nitrogen substituting for oxygen in amorphous indium zinc oxide with In:Zn = 1:5, mean over sites / HSE06 (relaxed in HSE06) (remark: a learned potential made the glass; not checked against measurements, and a related check on crystals missed; the sites that gave a value needn't be typical) / reaction energy ΔE for V_O (charge 0) + ½N2 → filled site (charge -1) with E_F at the conduction band minimum (negative if favourable) 0.62 eV / reaction energy ΔE for V_O (charge +2) + ½N2 → filled site (charge -1) with E_F at the conduction band minimum (negative if favourable) 0.90 eV
hydrogenated amorphous silicon carbonitride (a-SiCN:H, 21 at.% H, Si46N32C26H28 cell), one NH3 molecule, at one cell's bottleneck, in a ring of 9 Si, 3 C and 6 N atoms, centred 1.9 Å from the nearest atom of the undisturbed glass, closest contact H to H 1.66 Å / transition-state theory on r²SCAN+rVV10 (remark: not checked against measurements; the glass is a bond-switching model; may hold only below about 10^0 Pa; for the intact gas, which may also react with the glass; uncertain by an order of magnitude or more; a real film may be far more permeable) / log₁₀ gas permeability in mol·m/(m²·s·Pa), that cell, dilute limit, 25 °C -38.4